Simulation summary

## pre-reaction complex of the gas-phase protonolysis WOF4 + CH3C(O)OH → WO(CH3C(O)O)F3 + HF, singlet
ωB97X-D3(BJ) results
H-F internuclear distance for the bond formed in going from reactants to products: 1.72 Å
Mayer bond order for the hydrogen–fluorine bond established in the course of the reaction: 0.07

## NbF4I···HI precursor complex on the gas-phase protolysis pathway to NbF3I2 + HF, singlet
ωB97X-D3(BJ) results
H-F internuclear distance for the bond formed in going from reactants to products: 2.89 Å
Mayer bond order for the hydrogen–fluorine bond established in the course of the reaction: 0.00